Computed values

nickel antimonide (Ni$_{3}$Sb) in Pm$\bar{3}$m by DFT-PBEsol → density of electronic states g(E) within roughly 0.2 eV on either side of the Fermi level 0.885 states/eV per atom, average Fermi velocity 2.761 10⁵ m/s, Voigt–Reuss–Hill shear modulus 72.04 GPa, Young's modulus E in the Hill approximation 192.0 GPa, single-crystal elastic constant C11 276.6 GPa, single-crystal elastic constant C12 148.6 GPa
ZrMnPd$_{6}$ intermetallic in P4/mmm, at the lattice parameters of TaMnPd$_{6}$ by DFT-HSE06 → density of electronic states g(E) within roughly 0.2 eV on either side of the Fermi level 0.301 states/eV per atom, spin polarisation of the electronic states near the Fermi level -11.81 %, maximum atom-resolved spin moment 4.499 μ_B
ruthenium cobalt nickel germanide (RuCo$_{2}$NiGe$_{2}$) in P3m1 by DFT (LDA) → density of electronic states g(E) within roughly 0.2 eV on either side of the Fermi level 0.850 states/eV per atom, spin polarisation of the electronic states near the Fermi level -11.27 %, single-crystal elastic constant C11 331.2 GPa, single-crystal elastic constant C12 258.3 GPa, single-crystal elastic constant C13 146.6 GPa, single-crystal elastic constant C33 402.0 GPa
Cd$_{2}$LaPt intermetallic in Cmcm by DFT-PBEsol → density of electronic states g(E) within roughly 0.2 eV on either side of the Fermi level 0.417 states/eV per atom, Voigt–Reuss–Hill shear modulus 34.13 GPa, Young's modulus E in the Hill approximation 90.60 GPa, Hill-averaged Poisson ratio 0.327, v$_{L}$ (polycrystal) 3.594 km/s, aggregate shear-wave velocity V$_{S}$ 1.821 km/s
Sr3RuO6 in C2/m, -0.5% uniaxial strain along [100] by WC → density of electronic states g(E) within roughly 0.2 eV on either side of the Fermi level 0.485 states/eV per atom, spin polarisation of the electronic states near the Fermi level 93.73 %, maximum atom-resolved spin moment 1.219 μ_B
YHf$_{2}$Al$_{4}$ intermetallic in I4/mmm by DFT-PBEsol → density of electronic states g(E) within roughly 0.2 eV on either side of the Fermi level 0.806 states/eV per atom
Hf$_{4}$MgC$_{2}$As in P$\bar{6}$m2, uniaxial [0001] strain of +0.8% by DFT-PBEsol → density of electronic states g(E) within roughly 0.2 eV on either side of the Fermi level 0.623 states/eV per atom, elastic strain energy 0.505 meV/atom, uniaxial stress σ (positive in tension) 1.372 GPa
cobalt tungsten phosphide (CoWP$_{2}$) in P6$_{3}$/mmc by DFT-HSE06 → density of electronic states g(E) within roughly 0.2 eV on either side of the Fermi level 0.339 states/eV per atom
TaVN in P4/nmm by DFT-HSE06 → density of electronic states g(E) within roughly 0.2 eV on either side of the Fermi level 0.264 states/eV per atom
Mg$_{3}$YLu$_{2}$Pd$_{2}$Au in Amm2 by DFT-r2SCAN → density of electronic states g(E) within roughly 0.2 eV on either side of the Fermi level 0.728 states/eV per atom
Sc$_{3}$Zn$_{4}$ intermetallic in I4/mmm by HSE03 → density of electronic states g(E) within roughly 0.2 eV on either side of the Fermi level 0.594 states/eV per atom
infinite-layer SrCuO2 in P4/mmm, at 8 GPa by optB88-vdW → density of electronic states g(E) within roughly 0.2 eV on either side of the Fermi level 0.179 states/eV per atom, average Fermi velocity 6.706 10⁵ m/s
Fe$_{5}$Ir intermetallic in Amm2, +0.75% shear deformation between [100] and [001] by DFT-r2SCAN → density of electronic states g(E) within roughly 0.2 eV on either side of the Fermi level 1.127 states/eV per atom, spin polarisation of the electronic states near the Fermi level -43.05 %
ordered ScTe$_{0.5}$S$_{0.5}$ in R$\bar{3}$m by PBEsol+U → density of electronic states g(E) within roughly 0.2 eV on either side of the Fermi level 0.461 states/eV per atom, average Fermi velocity 2.866 10⁵ m/s
WTiS2Se2 in P-6m2, +2.4% biaxial strain in the (0001) plane by r²SCAN+D3(BJ) (remark: doubtful: the average over energy may be far from the value at the Fermi level itself, and can even change the other way) → density of electronic states g(E) within roughly 0.2 eV on either side of the Fermi level 0.503 states/eV per atom
TaRuNiPt intermetallic in Pmmm by DFT-r2SCAN → density of electronic states g(E) within roughly 0.2 eV on either side of the Fermi level 0.758 states/eV per atom, average Fermi velocity 2.831 10⁵ m/s
B2 TiRu in Pm-3m, -0.75% uniaxial strain along [111] by v2-sregTM → density of electronic states g(E) within roughly 0.2 eV on either side of the Fermi level 0.244 states/eV per atom, average Fermi velocity 7.186 10⁵ m/s
Ni2B in I4/mcm by AM05 → density of electronic states g(E) within roughly 0.2 eV on either side of the Fermi level 0.617 states/eV per atom
iron germanide (Fe$_{9}$Ge) in C2/m, uniaxial [001] strain of +0.8% by DFT-r2SCAN → density of electronic states g(E) within roughly 0.2 eV on either side of the Fermi level 0.391 states/eV per atom, spin polarisation of the electronic states near the Fermi level -7.51 %, maximum atom-resolved spin moment 2.587 μ_B
Sr$_{2}$AgPd$_{3}$Al$_{4}$ intermetallic in P$\bar{4}$m2 by DFT (LDA) → density of electronic states g(E) within roughly 0.2 eV on either side of the Fermi level 0.573 states/eV per atom
MgSc$_{2}$Ni intermetallic in P4/mmm by r²SCAN+SOC → density of electronic states g(E) within roughly 0.2 eV on either side of the Fermi level 0.720 states/eV per atom
HfRhPtZn intermetallic in I$\bar{4}$m2 by DFT (LDA) → density of electronic states g(E) within roughly 0.2 eV on either side of the Fermi level 0.282 states/eV per atom, average Fermi velocity 7.335 10⁵ m/s
tetragonal TaRu, uniaxial [001] strain of -1.5% by DFT-PBEsol → density of electronic states g(E) within roughly 0.2 eV on either side of the Fermi level 0.995 states/eV per atom, average Fermi velocity 4.816 10⁵ m/s, elastic strain energy 1.961 meV/atom, uniaxial stress σ (positive in tension) -2.702 GPa
TiNiCu$_{4}$Al$_{2}$ intermetallic in Pmmm, ε$_{biax}$ = +1% in the (010) plane by DFT-PBEsol → density of electronic states g(E) within roughly 0.2 eV on either side of the Fermi level 0.594 states/eV per atom, elastic strain energy 1.624 meV/atom, average in-plane normal stress (+ tensile, − compressive) 2.135 GPa